DFT results

With r2SCAN, we obtain for NbV2Mn6 (Fmmm) a crystal density of 6.64 g cm⁻³, an energy relative to competing phases of 38 meV per atom, a cohesive energy E_c of 3.99 eV atom⁻¹ and a DOS(E_F) of 0.49 per eV per atom. With r2SCAN+rVV10, we obtain for ScCrTaO7 (C2, No. 5) a magnetic moment per atom of 0.0 μB per atom. Calculations on hafnium dinitride (001) (I4/mcm, No. 140) with r2SCAN yield a work function φ of 4.8 eV. With r2SCAN+rVV10, we obtain for V4Sb5 (Pmma, No. 51) a maximum local moment m_max of 2.15 Bohr magnetons, a J_s of 0.00 T, an absolute DOS spin polarization at E_F of 0.00 % and an energy gain of the FM state over the most stable alternative spin configuration of -193.3 meV per magnetic atom. Calculations on Cd4MnFe4Al6S20 (I-42m, No. 121) with r2SCAN (remark: the magnetic order is undecided) yield a maximum local moment m_max of 4.05 Bohr magnetons, a J_s of 0.08 T and an energy gain of the FM state over the most stable alternative spin configuration of -461 meV per magnetic atom. With r2SCAN+DMFT at 600 K with a fixed double counting, we obtain for Mg2FeCoGe2 (P-4m2, No. 115) (double counting: fixed, bands: r2scan, kelvin: 600) a minimum of the magnetic-ion character at the VBM and at the CBM (DMFT, 0 if gapless or if the gap is set by a wide band) of 0.00 %. Calculations on K2HgSn (Cmcm) with r2SCAN yield a calculated smallest direct gap of 0.42 eV. Calculations on NiRuTaO6 (Pmmm, No. 47) with r2SCAN+U yield a maximum local moment m_max of 1.67 Bohr magnetons and a J_s of 0.00 T. Calculations on Cu2FeAlO5 (Cc) with r2SCAN+U yield a maximum local moment m_max of 3.81 Bohr magnetons, a J_s of 0.00 T and an energy gain of the FM state over the most stable alternative spin configuration of -90 meV per magnetic atom. Calculations on NaLiBeS2 (P3m1, No. 156) with AFQMC on cohesion (with the RPA's size correction) yield an AFQMC cohesive energy of 3.76 eV atom⁻¹ and a correlation share of E_coh of 30 %. Calculations on Ag5PO4 (I-4, No. 82) with r2SCAN+rVV10 yield an enthalpy of formation of -0.8 eV atom⁻¹. Calculations on ZrNb2O5 (P-1, No. 2) with r2SCAN yield a calculated smallest direct gap of 0.56 eV. Calculations on VW (Pm-3m, No. 221) with r2SCAN yield an energy relative to competing phases of 3 meV per atom and a DOS(E_F) of 0.86 per eV per atom. Calculations on beta-diniobium carbide with r2SCAN yield a compression modulus of 251 GPa. Calculations on GeMo2N4 (Aea2, No. 41) with r2SCAN yield a cell volume per atom of 11 A^3/atom. Calculations on sodium tin bromide (R3c, No. 161) with r2SCAN+rVV10 yield a crystal density of 3.91 g cm⁻³ and a cohesive energy E_c of 3.00 eV atom⁻¹. Calculations on Ca3Ga3As4 (P2/m, No. 10) with r2SCAN yield a calculated band gap E_g of 0.3 eV. With r2SCAN, we obtain for calcium sulfate (P-6, No. 174) a magnetic moment per atom of 0.0 μB per atom. With r2SCAN, we obtain for La5YGe4 (R-3, No. 148) an enthalpy of formation of -0.9 eV atom⁻¹. Calculations on MgNi3S4 (R-3m, No. 166) (double counting: fixed, bands: r2scan, kelvin: 600) with r2SCAN+DMFT at 600 K with a fixed double counting, paramagnetic yield a calculated paramagnetic-phase band gap from dynamical mean-field theory of 0.0 eV, a maximum single-axis long-lived local moment of the paramagnetic phase from DMFT of 0.53 Bohr magnetons and a maximum root-mean-square z component of the instantaneous local moment in DMFT of 1.16 Bohr magnetons. With r2SCAN, we obtain for Fe3Ir4Si (R-3m) a magnetic moment per atom of 0.0 μB per atom. Calculations on Ca5VP4 (P2_1/m, No. 11) with r2SCAN yield a magnetic moment per atom of 0.0 μB per atom. Calculations on InTiF6 (P-1, No. 2) with r2SCAN+U yield an enthalpy of formation of -3.2 eV atom⁻¹. Calculations on LiCoGe (P4/nmm, No. 129) with r2SCAN yield a cell volume per atom of 15 A^3/atom.